Compound	Symmetry	Method	CBM effective mass [m0]
CoMgF₄	I-42m	r2SCAN+U	42.00
cesium tetrafluoridobromate(III)	C2/c	DFT (r2SCAN)	7.90
PtBa₃S₂	Immm	r2SCAN+rVV10	0.80
NbNiO₄	I4₁md	r2SCAN+U	5.90
UCdCsBr₆	P312	r2SCAN+U	0.81
MgFeSe₂O₈	I-4m2	r2SCAN+U	0.45
BaFeB₂O₆	P-1	r2SCAN+U	6.40
LuRb₃Si₂O₇	P6₃/mmc	DFT (r2SCAN)	0.55
Sm₂TlF₇	Cmmm	DFT (r2SCAN)	1.20
InZnKBr₄	P2₁/m	r2SCAN+rVV10	0.75
C₈H₁₁N₅O₃	P-1	r2SCAN+rVV10	3.50
PbAu₄P₁₀	R3m	DFT (r2SCAN)	0.25
Np₂ZnRb₂S₆	C2/m	r2SCAN+rVV10	8.90
HoNdGeCl₂	P3m1	r2SCAN+rVV10	0.29
NpTlRbSe₃	P2₁/m	r2SCAN+rVV10	16.00
C₁₁H₈ClN₅O₇	P-1	r2SCAN+rVV10	4.20
Sr₂AsI	R-3m	r2SCAN+rVV10	0.42
ZrSe₂S	P2₁/m	r2SCAN+rVV10	0.33
C₂H₆Cd	P2₁/c	r2SCAN+rVV10	1.70
Np₃Pb₂S₈	C2/m	r2SCAN+rVV10	14.00
Ba₃Sb₂O₈	R-3m	DFT (r2SCAN)	0.45
GaNa₃H₆	Cmc2₁	DFT (r2SCAN)	0.75
K3CeBi2S6	C2/m	r2SCAN+rVV10	1.20
AgNa₄Br₅	Immm	r2SCAN+rVV10	0.36